Simulation summary

crystal & case & theory & remark & log10 of the reactive sticking coefficient at 300 °C, neglecting site blocking by the layer \\
\hline
the reaction HI* → H* + I* on Mo(110) precovered with 2.7 CH2CHCH2 per nm² & 1.12 nm² cell & harmonic transition-state theory on optB88-vdW//rev-vdW-DF2 & the same calculation in rev-vdW-DF2 missed its lab check on clean surfaces' barriers; any barrier to entering the layer is left out & 0.0 \\
reaction Ru(dmpd)2* → Ru(dmpd)* + dmpd* on Ru(10-15) precovered with 1.2 dmpd per nm² & 1.69 nm² cell, dmpd: 2,4-dimethylpentadienyl & harmonic transition-state theory on r2SCAN+rVV10//rev-vdW-DF2 & the same calculation in rev-vdW-DF2 missed its lab check on clean surfaces' barriers; a lower path may have been missed; the saddle is mainly another motion than the bond's breaking; may be too fast, as any rise to the separated fragments isn't counted; DFT didn't follow the whole path & 0.0 \\